Task: estimate the r2SCAN+D3(BJ) result for MgO4 (P2/m) (remark: doubtful: the cell is unstable against strain in DFT).
Answer: compression modulus 40 GPa

Task: estimate the PET-MAD-S 1.6 (machine-learned potential) result for In4GaPSb4 (R3m, no. 160).
Answer: compression modulus 47 GPa

Q: What does DFT-PBEsol give for CuV2O4 (Fd-3m) (remark: not the ground state)?
A: The compression modulus is 170 GPa.

Task: estimate the DFT-PBEsol result for In2GaN2As (P3m1, no. 156).
Answer: compression modulus 103 GPa

Q: What does PET-OMat-S (machine-learned potential) give for Nb4VCrC2N4 (Cm, no. 8)?
A: The compression modulus is 305 GPa.

Q: What does DFT (r2SCAN) give for MgZrIrIn (F-43m, no. 216)?
A: The compression modulus is 141 GPa.

Q: What does MACE-MPA-0 (machine-learned potential) give for CaPtGa6 (P4/mmm)?
A: The compression modulus is 63 GPa.

Q: What does DFT-PBEsol give for GaIn2B2N5 (Cm)?
A: The compression modulus is 208 GPa.

Q: What does HSE12s give for AgNi2Cu3 (P6/mmm, no. 191)?
A: The compression modulus is 115 GPa.

Q: What does DFT-PBEsol give for NiGe2 (Pnnm, no. 58)?
A: The compression modulus is 124 GPa.

Q: What does DFT (r2SCAN) give for Ag3Ga (Pm-3m, no. 221)?
A: The compression modulus is 98 GPa.

Task: estimate the DFT-PBEsol result for Ag2LuBiTe4 (P2/m).
Answer: compression modulus 59 GPa

Q: What does BEEF-vdW give for ZrRhPdPt (Pmmm)?
A: The compression modulus is 188 GPa.

Q: What does PET-MAD-S 1.6 (machine-learned potential) give for K4Cu4SeS3 (Imm2, no. 44)?
A: The compression modulus is 42 GPa.

Q: What does DFT-PBEsol give for Cu2NiIn (P4/mmm, no. 123)?
A: The compression modulus is 149 GPa.

Q: What does DFT (r2SCAN) give for In3SbSe2 (I4/mmm, no. 139)?
A: The compression modulus is 56 GPa.

Task: estimate the DFT-PBEsol result for BeZnTe2 (Pmn21).
Answer: compression modulus 55 GPa

Q: What does PET-MAD-S 1.6 (machine-learned potential) give for Sc6AsP2S3 (C2/m, no. 12)?
A: The compression modulus is 88 GPa.

Q: What does DFT-PBEsol give for BaPbTe2 (R3m)?
A: The compression modulus is 36 GPa.

Q: What does DFT-PBEsol give for SrBi2ZrO6 (R-3, no. 148)?
A: The compression modulus is 76 GPa.

Q: What does hybrid DFT (HSE06) give for Ba2PtCuSb2 (P-6m2)?
A: The compression modulus is 55 GPa.

Q: What does PET-MAD-S 1.6 (machine-learned potential) give for Cu2Ga2TeS3 (C2, no. 5)?
A: The compression modulus is 70 GPa.

Q: What does DFT (LDA) give for InAlBSb3 (P3m1, no. 156)?
A: The compression modulus is 59 GPa.

Task: estimate the PET-OMat-S (machine-learned potential) result for K2HgSe2 (I4/mmm).
Answer: compression modulus 13 GPa